- Mg2MnN3 (P-1): SOGGA11 largest spin moment on one atom 0.855 μB
- barium ruthenium iron oxide Ba$_2$RuFeO$_6$ (#225): HSE06 largest spin moment on one atom 4.171 μB